DFT (r2SCAN) predicts that LuMg2MnH8 (space group P-3m1, trigonal) has a me* in the ab plane of 0.52 m_e and an electron mass parallel to the c-axis of 1.2 m_e.
DFT (r2SCAN) predicts that BaPd2BiAs (space group P21/m, monoclinic) has a bulk modulus B0 of 71 GPa.
hybrid DFT (HSE06) predicts that Na2VPN4 (space group I-4, tetragonal) has a theoretical minimum direct band gap of 3.19 eV and a theoretical energy gap including spin-orbit interaction of 3.13 eV.
DFT (r2SCAN) gives YNiRh (space group Imma) an elastic constant C44 of 58.4 GPa, an elastic constant C55 of 64.1 GPa and an elastic constant C66 of 38.8 GPa.
DFT (r2SCAN) gives Y6Au5Ga (space group Immm, orthorhombic) an unscreened Drude plasma energy of 4.08 eV, a minimum unscreened plasma energy over polarizations of 3.98 eV, a lowest plasmon energy ħω_pl of 12.23 eV, a −ε′/ε″ (633 nm) of 0.21, a solar absorptance αs (opaque) of 41 % and a visible transmittance T_vis at a film thickness of 10 nm of 41 %.
DFT (r2SCAN) gives Zn2Ga2Al3 (space group P-1, triclinic) a partial DOS of Zn 3d states at EF per eV and Zn atom of 0.013, a partial DOS of Ga 4s states at EF per eV and Ga atom of 0.095, a partial DOS of Ga 4p states at EF per eV and Ga atom of 0.31 and a partial DOS of Al 3p states at EF per eV and Al atom of 0.26.
DFT (r2SCAN) predicts that LaPt3Ga5 (space group Pnma, orthorhombic) has a volume per atom of 18 Å^3/atom.
r2SCAN+SOC gives RbK3P2O7 (space group C2221) a spin-splitting energy ΔE (VB) of 0.00 meV and a conduction-band spin splitting of 0.00 meV.